DFT results

[PBEsol] ZrIn₂(001) surface [#141], 6.8 Å thin film: WF = 4.03 eV
[WC] La₄PoTe₃ [#221] (remark: doubtful: it includes the strain energy of another functional's geometry): ΔE_mix vs. Fm3̄m LaPo and Fm3̄m LaTe = 6.001 meV/atom
[MS-PBEl] Sc₂BiSe(112̄0) surface [#160], 7.8 Å thin film: electron affinity (EA) = 3.65 eV
[PET-OMAD-S (machine-learned potential)] Sc₃MoN₄ [#13]: K0 = 243 GPa
[r2SCAN+D3(BJ)-ATM] K₂HgSeTe(100) surface [#11], 15.9 Å thin film: surface formation energy = 0.18 J m⁻²
[LAK] Mg₃PtAl₃Ge₂ [#189] (remark: doubtful): near-Fermi-level density of states (DOS, window half-width ≈ 0.4 eV) = 0.219 states/eV per atom
[HISS] W2V2S7Se [P3m1], neutral V vacancy (next to 6 S), 36-atom cell: largest local magnetic moment (spin contribution) = 1.202 μ_B
[HSE06] NbReS₂Te₂(110) surface [#44], 10.2 Å thin film (remark: doubtful: it includes the strain energy of another functional's geometry): surface formation energy = 0.39 J m⁻²
[r2SCAN] Fe4Co4Ni5 [I4/m]: calculated bandgap energy = 0.00 eV
[HSEsol] AuInSb [P3m1], (11-20) surface, 10.1 Å film: WF = 4.58 eV
[HSE06] LaPdCuSn₂(100) surface [#11], 9.1 Å thin film: WF = 4.16 eV
[PBEsol] BaCuCrTe₃ [#11]: E_form = -0.64 eV/atom